DFT results

Q: What does r²SCAN ΔSCF on r²SCAN+rVV10 geometries give for a surface Ru atom (bonded to H, 6 Al and 4 Ru, and to Si of the adsorbate; 0.1 Å above the adsorbate-free surface's top heavy atom; one of 2 alike) beside reacted SiH3(NiPr2) (split into C6H15NSi (on Al and Ru) and 2 × H (on Ru)) on pristine RuAl (110) facet (surface coverage 1.00 nm⁻²) (remark: its lab check passed, but had no case like this; other products may be lower)?
A: The ΔBE(Ru 3d5/2) vs. the substrate peak is 0.28 eV, the Ru 3d5/2 XPS shift due to initial-state effects, measured from the substrate's own peak is 0.23 eV and the final-state (screening) contribution to the Ru 3d5/2 binding energy shift from the substrate line is 0.05 eV.

Q: What does r²SCAN ΔSCF on r²SCAN+rVV10 geometries give for a Ru atom (bonded to 10 C) of intact adsorbed Ru(EtCp)2 on pristine (1̄11) facet of m-ZrO₂ (surface coverage 0.75 nm⁻²) (remark: not checked against measurements; less sure for a transition metal in a compound)?
A: The core-level Ru 3d5/2 binding-energy shift (relative to Ru bonded to 10 C in gaseous Ru(EtCp)2) is 0.10 eV, the initial-state part of the Ru 3d5/2 shift (relative to Ru bonded to 10 C in gaseous Ru(EtCp)2) is 1.02 eV and the final-state (screening) part of the Ru 3d5/2 shift (relative to Ru bonded to 10 C in gaseous Ru(EtCp)2) is -0.92 eV.